amorphous HfO2 with 6.7 OH per nm², reaction MeSH → SMe* + H* (by S-H scission; MeSH = methanethiol), 1.19 nm² cell, gas at 10 Pa by transition-state theory on ωB97M-V//r2SCAN+rVV10 (remark: r2SCAN+rVV10 missed its lab check on sticking probabilities; one patch of a glass that a learned potential made; other bonds change too; with estimated vibrations) -> log10 of the rate constant of the reaction from the adsorbed state in s⁻¹ (250 °C) 7.8
a-Al2O3 slab with 7.2 surface OH per nm², reaction Mo(MeCp)(CO)2(NO) → Mo(MeCp)(CO)(NO)* + CO (Mo(MeCp)(CO)2(NO) = dicarbonyl(methylcyclopentadienyl)(nitrosyl)molybdenum) at a full inhibitor layer of aniline (bound by aniline + OH* → C6H6N* + H2O; 4.5 per nm²), less one molecule per cell,, lateral cell area: 1.11 nm² by r2SCAN+rVV10 (remark: not checked against measurements; a higher saddle may lie on the way; from a constrained structure, not a true saddle; one patch of a glass that a learned potential made; the constraint may raise the top; the slab has a lower form; the true top may be higher) -> transition-state energy (relative to the separated reactants) 2.89 eV, activation barrier (from the adsorbed state) 3.53 eV, shift of the transition-state energy by the inhibitor (inhibited less uninhibited surface, each at its best site) 2.78 eV